Simulation summary

AgCaAsS4 (I-4), I-4 ordered phase, 78% dissimilar pairs / PET-MAD-S 1.6 (machine-learned potential) / volume 26.3 Å³ per atom
BaYCu2Ga2 (P-3m1), +1.2% uniaxial strain along [1-100] / PET-OMat-S (machine-learned potential) / volume 23.2 Å³ per atom
Mo7Ti (P4/mmm) / DFT-PBEsol / volume 15.2 Å³ per atom
CoPt4Ni8 (C2/m) / MACE-MPA-0 (machine-learned potential) / volume 12.6 Å³ per atom